Simulation summary

At the r2SCAN meta-GGA level, Al2CrMo3C2 (P3m1) shows a cell volume per atom of 12.7 Å3/atom.